Calculated properties

According to r²SCAN, interstitial chlorine (Clᵢ) diffusion in AlTi₂N (P6₃/mmc, No. 194) (rate-limiting saddle for three-dimensional diffusion, Cl bonded to 3 Ti and 3 Al, with host N atoms pushed off their ideal sites) has a closest Cl-Ti contact of 2.12 Å, a closest Cl-Al contact of 2.65 Å, a Cl offset from the closest perfect-lattice N position (a vacancy) of 1.62 Å and a Cl jump distance of 2.29 Å.